DFT results

Be13Se15 (Pmmn) by r2SCAN+rVV10 → magnetization M 0.00 μB/atom
HfTiN2 (#166) by r²SCAN → magnetization M 0.00 μB/atom
ThCu4Zn (#216) by r²SCAN → magnetization M 0.00 μB/atom
Cs3Li2GeAsP2 (#63) by rev-vdW-DF2 → magnetization M 0.00 μB/atom
In32GeBi30Te (#25) by r2SCAN+rVV10 → magnetization M 0.00 μB/atom
Be6W5O20(O2)2 (P-4) by r²SCAN → magnetization M 0.06 μB/atom
Sc2ZrTlP2S2 (#166) by r²SCAN → magnetization M 0.00 μB/atom
PbPtBr6 (#15) by r2SCAN+rVV10 → magnetization M 0.00 μB/atom
TlAuS2 (Cmcm) by HSE → magnetization M 0.00 μB/atom
Ca2MgWO6 (R3) by r2SCAN+U → magnetization M 0.00 μB/atom
Ba2ThTa2N6 (I4/mmm) by r²SCAN → magnetization M 0.00 μB/atom
CaN7 (#12) by r²SCAN → magnetization M 0.00 μB/atom
tetragonal perovskite TiSnO3 (#99) by r2SCAN+U → magnetization M 0.00 μB/atom
Zr2Ta2C3As (P63/mmc) by GGA-PBEsol → magnetization M 0.00 μB/atom
CuTa2O6 (#71) by r²SCAN → magnetization M 0.00 μB/atom
Hf17TiO19N11 (Cm) by r²SCAN (remark: the magnetic order is undecided) → magnetization M 0.02 μB/atom
BiCu2SbSe2S2 (Pmn21) by r2SCAN+D4 → magnetization M 0.00 μB/atom
Ru8GeSi7 (#221) by r²SCAN → magnetization M 0.00 μB/atom
AlHf2SbN2 (#194) by r²SCAN → magnetization M 0.00 μB/atom
Bi4W3O15 (#46) by r²SCAN → magnetization M 0.00 μB/atom
Co3Ni2Te (#176) by r²SCAN → magnetization M 1.05 μB/atom
orthorhombic SrSnO3 (#62) by r2SCAN+rVV10 → magnetization M 0.00 μB/atom
Ba12LaLu22AgO48 (#6) by r²SCAN → magnetization M 0.00 μB/atom
CsScO2 (#194) by r2SCAN+rVV10 → magnetization M 0.00 μB/atom